{"compound": "Pt5Al3", "space_group": "Pbam", "method": "RPBE", "H adsorption energy (RPBE) [eV]": -0.371}